First-principles data

HfCuSn (P63mc), uniaxial strain ∥ [1-100]: +2% / PBEsol / cell volume per atom: 18.1 Å³/atom
Zr2CAs (R3m) / PET-MAD-S 1.6 (machine-learned potential) / cell volume per atom: 16.4 Å³/atom
Mg2SSe (P-4m2), (100) biaxial strain, ε = +1% / PET-MAD-S 1.6 (machine-learned potential) / cell volume per atom: 24.8 Å³/atom
Ti6IrSb (Pm-3) / PBEsol / cell volume per atom: 16.1 Å³/atom